r2SCAN-D4//ωB97X-D3(BJ) predicts that gaseous MoHF3 (name: trifluorohydridomolybdenum) (remark: not checked against measurements) has an ionisation energy (vertical) of 9.64 eV, an adiabatic ionization energy (AIE) of 9.34 eV, an electron affinity (vertical) of 0.30 eV, an EA_adiab of 1.31 eV and a vertical electron detachment energy of the anion of 2.29 eV.
ωB97M-V//ωB97X-D3(BJ) predicts that gaseous TiH3Cl (name: chlorotrihydridotitanium) (remark: not checked against measurements) has an ionisation energy (vertical) of 11.52 eV, an adiabatic ionization potential with rearrangement of the cation of 7.72 eV, an electron affinity (vertical) of 1.66 eV, an EA_adiab of 2.11 eV and a vertical electron detachment energy of the anion of 2.41 eV.
PBE0-D3(BJ)//ωB97X-D3(BJ) predicts that gaseous ZrCp(NH2)2 (name: diamido(cyclopentadienyl)zirconium) (remark: not checked against measurements) has an ionisation energy (vertical) of 5.65 eV and an adiabatic ionization energy (AIE) of 5.57 eV.
r2SCAN-D4//ωB97X-D3(BJ) gives gaseous MoF6 (name: molybdenum hexafluoride) (remark: not checked against measurements) an ionisation energy (vertical) of 14.32 eV, an adiabatic ionization energy (AIE) of 13.54 eV, an electron affinity (vertical) of 2.95 eV, an EA_adiab of 3.59 eV and a vertical electron detachment energy of the anion of 3.84 eV.
B2GP-PLYP-D3(BJ)//ωB97X-D3(BJ) predicts that gaseous Pb(OH) (name: hydroxolead) (remark: not checked against measurements) has an ionisation energy (vertical) of 7.04 eV, an adiabatic ionization energy (AIE) of 6.95 eV, an electron affinity (vertical) of 0.60 eV, an EA_adiab of 0.73 eV and a vertical electron detachment energy of the anion of 0.77 eV.
CCSD(T)//ωB97X-D3(BJ) gives gaseous SbH2(SH) (name: dihydrido(sulfanyl)antimony) (remark: not checked against measurements) an ionisation energy (vertical) of 9.60 eV, an adiabatic ionization energy (AIE) of 8.97 eV, an EA_adiab of 0.47 eV and a vertical electron detachment energy of the anion of 1.16 eV.
CCSD(T)//ωB97X-D3(BJ) gives gaseous AlMe(iBu) (name: isobutyl(methyl)aluminium) (remark: not checked against measurements) an ionisation energy (vertical) of 6.76 eV, an electron affinity (vertical) of 0.70 eV, an EA_adiab of 1.08 eV and a vertical electron detachment energy of the anion of 1.30 eV.
r2SCAN-D4//ωB97X-D3(BJ) gives gaseous W(CO)4(OH2) (name: aquatetracarbonyltungsten) (remark: not checked against measurements) an ionisation energy (vertical) of 7.68 eV, an adiabatic ionization energy (AIE) of 7.61 eV, an electron affinity (vertical) of 1.06 eV, an EA_adiab of 1.51 eV and a vertical electron detachment energy of the anion of 1.81 eV.
r2SCAN-D4//ωB97X-D3(BJ) gives gaseous CuCl(CNMe) (name: chloro(methyl isocyanide)copper) (remark: not checked against measurements; the double hybrid and the other functionals disagree) an ionisation energy (vertical) of 8.89 eV and an adiabatic ionization energy (AIE) of 8.88 eV.
PBE0-D3(BJ)//ωB97X-D3(BJ) gives gaseous BMeF (name: fluoro(methyl)boron) (remark: not checked against measurements) an ionisation energy (vertical) of 8.50 eV, an electron affinity (vertical) of -0.01 eV, an EA_adiab of 0.19 eV and a vertical electron detachment energy of the anion of 0.48 eV.
B2GP-PLYP-D3(BJ)//ωB97X-D3(BJ) gives gaseous HfH (name: hafnium monohydride) (remark: not checked against measurements; includes a large, rough spin-orbit shift) an ionisation energy (vertical) of 6.81 eV and an adiabatic ionization energy (AIE) of 6.75 eV.
PBE0-D3(BJ)//ωB97X-D3(BJ) predicts that gaseous GeMe3Br (name: bromotrimethylgermane) (remark: not checked against measurements) has an ionisation energy (vertical) of 9.56 eV and an adiabatic ionization energy (AIE) of 9.28 eV.
CCSD(T)//ωB97X-D3(BJ) gives gaseous InH3 (name: indium trihydride) (remark: not checked against measurements) an ionisation energy (vertical) of 10.62 eV, an adiabatic ionization potential (cation consists of loosely bound fragments) of 9.62 eV, an electron affinity (vertical) of 0.35 eV, an EA_adiab of 0.56 eV and a vertical electron detachment energy of the anion of 1.12 eV.
PBE0-D3(BJ)//ωB97X-D3(BJ) predicts that gaseous MnI(CO)4 (name: tetracarbonyliodomanganese) (remark: not checked against measurements; the double hybrid and the other functionals disagree) has an ionisation energy (vertical) of 8.56 eV.
B2GP-PLYP-D3(BJ)//ωB97X-D3(BJ) gives gaseous SnMe(NH2) (name: amido(methyl)tin) (remark: not checked against measurements) an ionisation energy (vertical) of 8.29 eV, an adiabatic ionization energy (AIE) of 8.00 eV, an electron affinity (vertical) of 0.07 eV, an EA_adiab of 0.30 eV and a vertical electron detachment energy of the anion of 0.47 eV.
ωB97M-V//ωB97X-D3(BJ) gives gaseous MoCl5 (name: molybdenum pentachloride) (remark: not checked against measurements; unsure, as CCSD(T) disagrees) an ionisation energy (vertical) of 9.56 eV.
r2SCAN-D4//ωB97X-D3(BJ) predicts that gaseous LuOCl (name: chlorooxolutetium) (remark: not checked against measurements) has an ionisation energy (vertical) of 9.03 eV, an adiabatic ionization energy (AIE) of 8.70 eV, an electron affinity (vertical) of 1.62 eV, an EA_adiab of 1.70 eV and a vertical electron detachment energy of the anion of 1.78 eV.
PBE0-D3(BJ)//ωB97X-D3(BJ) predicts that gaseous BEt (name: ethylboron) has an ionisation energy (vertical) of 8.35 eV.
CCSD(T)//ωB97X-D3(BJ) predicts that gaseous BI2 (name: boron diiodide) (remark: not checked against measurements) has an ionisation energy (vertical) of 7.74 eV, an EA_adiab of 1.96 eV and a vertical electron detachment energy of the anion of 2.69 eV.
r2SCAN-D4//ωB97X-D3(BJ) gives gaseous PtBr (name: platinum monobromide) (remark: not checked against measurements; includes a large, rough spin-orbit shift) an ionisation energy (vertical) of 9.09 eV, an electron affinity (vertical) of 2.35 eV and an EA_adiab of 2.35 eV.
B2GP-PLYP-D3(BJ)//ωB97X-D3(BJ) gives gaseous C2H3 (name: vinyl radical) (remark: not checked against measurements) an ionisation energy (vertical) of 9.55 eV, an electron affinity (vertical) of 0.08 eV and a vertical electron detachment energy of the anion of 1.13 eV.
PBE0-D3(BJ)//ωB97X-D3(BJ) predicts that gaseous SiH(OEt)3 (name: triethoxysilane) (remark: not checked against measurements) has an ionisation energy (vertical) of 9.77 eV and an adiabatic ionization energy (AIE) of 9.25 eV.
r2SCAN-D4//ωB97X-D3(BJ) predicts that gaseous GeH2Br (name: bromogermyl radical) (remark: not checked against measurements) has an ionisation energy (vertical) of 8.85 eV, an adiabatic ionization energy (AIE) of 7.99 eV, an electron affinity (vertical) of 1.51 eV, an EA_adiab of 2.32 eV and a vertical electron detachment energy of the anion of 2.86 eV.
B2GP-PLYP-D3(BJ)//ωB97X-D3(BJ) gives gaseous MgCl(OH) (name: chloro(hydroxo)magnesium) (remark: not checked against measurements) an ionisation energy (vertical) of 11.27 eV, an adiabatic ionization energy (AIE) of 10.85 eV, an electron affinity (vertical) of 0.19 eV, an EA_adiab of 0.66 eV and a vertical electron detachment energy of the anion of 1.33 eV.